First-principles data

GeS2 (No. 122), N_{S} center
functional: r²SCAN with HSE06 band edges
transition level ε(0/-1) measured from the VBM: 1.22 eV
transition level ε(0/-1) measured down from the CBM: 2.48 eV

ordered ZnTe0.25Se0.75 (No. 160), Dy_{Zn} center, 3a position with (x, y, z) = (0, 0, 0.75)
functional: HSE06
remark: 4f levels left out
transition level ε(+1/0) measured from the VBM: 1.50 eV
transition level ε(+1/0) measured down from the CBM: 0.02 eV